First-principles data

Si2H2S3 (No. 62) was studied in r²SCAN+D3, where its ν of the most intense IR absorption equals 471 cm-1, its integrated intensity of the strongest infrared band equals 1353 km/mol per formula unit, its total IR intensity per unit volume equals 22.48 km/mol per Å³, its IR intensity ratio I_max/ΣI equals 46 % and its highest zone-centre vibrational wavenumber excluding the longitudinal-optical (LO) shift equals 2277 cm-1. magnesium zinc oxide (Mg2ZnO3) (No. 62) was studied in r²SCAN+rVV10 (remark: with a line 84% as strong at 400 cm⁻¹), where its ν of the most intense IR absorption equals 375 cm-1. Within r²SCAN, SrYMgTaO6 (P21) (remark: with a line 87% as strong at 340 cm⁻¹) is found to have a ν of the most intense IR absorption of 280 cm-1.